DFT results

IrSbTe (space group Pmn2<sub>1</sub>, orthorhombic) was studied in optB88-vdW, where its V/N equals 24.4 Å³ per atom.
Within r2SCAN, CoTaNbSb<sub>3</sub> (space group I2<sub>1</sub>2<sub>1</sub>2<sub>1</sub>, orthorhombic) is found to have a V/N of 19.8 Å³ per atom.